1. BRh₃Ti [Pm-3m, cubic]: r²SCAN Fermi-level density of states normalized to its average on the emptier side 0.35, avg. density of states g(E) (emptier side) 0.46 per eV per atom
2. F₆HgMg₂ [C2/m, monoclinic]: HSE06 calculated band gap 4.65 eV
3. CrO₅P [P4/n, tetragonal]: r2SCAN+U+rVV10 max. atomic moment 0.83 Bohr magnetons, spontaneous magnetization 0.15 T, E(lowest non-FM order) − E(FM) 1 meV per magnetic atom
4. KCa2InBr6 [Amm2]: HSE06 calculated band gap 4.27 eV
5. Au₃Bi₂Cs₂Na [R3m, rhombohedral]: r2SCAN+rVV10 atomic volume 33.1 Å3/atom
6. Be₂CrN₄Sr [P31c, trigonal], compare: mixture: PBEsol against the same mixture PBEsol energy relative to the mixture of competing phases 53 meV atom⁻¹
7. FeO [I4₁/acd, tetragonal]: r2SCAN+U ρ 4.95 g cm⁻³, decomposition energy (negative if stable) 63 meV atom⁻¹ [measured: FeO (cubic, Fm-3m): density 5700 kg/m³, or 5.7 g/cm³ (298 K)]
8. CrI₄La₂O₂ [P-1, triclinic]: r2SCAN+U ρ 4.59 g cm⁻³, decomposition energy (negative if stable) 59 meV atom⁻¹